First-principles data

According to r²SCAN with a full core hole, an O atom (of a hydroxyl; neighbours Zn at 1.96 Å (which has 4 O), In at 2.13 Å (5 O); H at 0.966 Å; 0.97 Å from the defect) at interstitial H (charge +1; as a hydroxyl; nearest metals Zn at 2.5 Å, In at 2.7 Å, Ga at 3.2 Å, Ga at 3.4 Å and Zn at 3.5 Å) in low-density a-InGaZnO4 (ρ = 5.24 g/cm³) (remark: such values missed their lab check; a learned potential made the glass) has an O K-edge absorption onset shift relative to the same atom without the defect of 2.21 eV and an O K-edge XAS spectral centroid relative to that of the same atom in the absence of the defect of 0.88 eV.

At the r²SCAN with a full core hole level, an O atom (of a hydroxyl; neighbours Ga at 1.84 Å (which has 4 O), Zn at 1.89 Å (4 O); H at 0.987 Å; 0.99 Å from the defect) at interstitial H (charge +1; as a hydroxyl; nearest metals Zn at 2.4 Å, Ga at 2.5 Å, Ga at 2.8 Å, Ga at 2.8 Å and Ga at 2.9 Å) in amorphous ternary oxide containing gallium and zinc in a mole ratio of 2 to 1 (remark: such values missed their lab check; a learned potential made the glass; includes a lasting rearrangement of the glass) shows an O K-edge absorption onset shift relative to the same atom without the defect of 1.61 eV and an O K-edge XAS spectral centroid relative to that of the same atom in the absence of the defect of 1.10 eV.